Simulation summary

Q: What does rev-vdW-DF2 give for Co/Si-terminated CoSi(100) with one Si atom 3.0 Å below the surface replaced by Zn?
A: The h_Zn above the clean-surface top atomic plane is -2.96 angstrom, the off-center displacement of Zn is 0.02 angstrom, the Zn–Co nearest-neighbour distance is 2.40 angstrom, the Zn–Si nearest-neighbour distance is 2.68 angstrom, the Bader charge on Zn is 0.24 e and the maximum atomic displacement d_max in the host is 0.14 angstrom.

Q: What does rev-vdW-DF2 give for Zn in place of one Co atom in the top plane of the ferromagnetic Co(0001) surface?
A: The h_Zn above the clean-surface top atomic plane is 0.38 angstrom, the off-center displacement of Zn is 0.38 angstrom, the Zn–Co nearest-neighbour distance is 2.52 angstrom, the Bader charge on Zn is 0.10 e, the change in the slab's magnetic moment is -2.3 μB and the maximum atomic displacement d_max in the host is 0.03 angstrom.